Calculated properties

When Zn_Ru at the Σ5 (310)[001] STGB of CsCl-type RuAl (Ru substitutional site, 2.5 Å off the boundary plane, 1 solute/0.84 nm²) is calculated with r²SCAN (remark: not checked against measurements), the impurity segregation energy with respect to a substitutional lattice site in bulk RuAl (negative if bound) is 0.41 eV.